DFT results

La4RhPd3 (Pmm2) | DFT-r2SCAN | bulk modulus B0 73 GPa